r²SCAN predicts that weberite-type NbLa3O7 (Pnma, no. 62) has an electron effective mass me* along the a direction of 0.81 m_e, an electron m* (∥ b) of 5.1 m_e and an electron effective mass along the c axis of 10 m_e.
r²SCAN predicts that LiZn2ReN4 (Pmn21) has an electron effective mass me* along the a direction of 1.0 m_e, an electron effective mass along the c axis of 1.0 m_e and an electron m* (∥ b) of 4.2 m_e.
r2SCAN+U gives BiCrGeO5 (P-1) an electron effective mass me* at 12° to [10−1] of 0.58 m_e, an electron mass in a direction 21° away from the perpendicular to the b–c plane of 0.68 m_e and an electron effective mass at 10° from the b axis of 1.3 m_e.
r2SCAN+U+rVV10 predicts that MnCsBr2Cl (P4/mmm, no. 123) has an ab-plane effective electron mass of 0.30 m_e and an electron effective mass along the c axis of 0.38 m_e.
r²SCAN gives margarite (CaAl4Si2O12H2) a me* at 7° from the ab-plane normal of 0.46 m_e and a me* perpendicular to that axis of 0.44 m_e.
r2SCAN+rVV10 gives CaAgTl2Cl5 (Cmc2_1, no. 36) an electron effective mass me* along the a direction of 0.36 m_e, an electron effective mass along the c axis of 0.65 m_e and an electron m* (∥ b) of 38 m_e.
r2SCAN+rVV10 predicts that AgCuCl4 (C2/c) has an electron effective mass me* along the a direction of 0.86 m_e and an electron m* (∥ b) of 5.1 m_e.
r2SCAN+rVV10 predicts that PaCsP2 (R-3m, no. 166) has an ab-plane effective electron mass of 7.4 m_e and an electron effective mass along the c axis of 4.9 m_e.